{"compound": "tetragonal Na₂HgSe₂", "space_group": "I4/mmm, tetragonal", "system": "(001) plane strained biaxially by +1.6%", "method": "HSE", "calculated band gap [eV]": 2.02}